Simulation summary

DFT-r2SCAN run on 2H-aluminium nitride, Hf_Al–Si_Al, charge state 0 (remark: such values missed their lab check, which had only other elements) finished: initial-state ΔBE(Al 2p) vs. defect-free crystal (single atom at r = 2.4 Å from defect center) = -0.02 eV, initial-state ΔBE(Al 2p) vs. defect-free crystal (single atom at r = 2.7 Å from defect center) = 0.27 eV, Al 2p binding-energy shift from the defect-free crystal in the initial-state approximation (average of 3 atoms 3.4 Å from the defect center) = 0.09 eV, initial-state ΔBE(Al 2p) vs. defect-free crystal (single atom at r = 3.5 Å from defect center) = -0.02 eV, initial-state ΔBE(Al 2p) vs. defect-free crystal (single atom at r = 4.1 Å from defect center) = -0.15 eV, initial-state ΔBE(Al 2p) vs. defect-free crystal (single atom at r = 5.2 Å from defect center) = 0.22 eV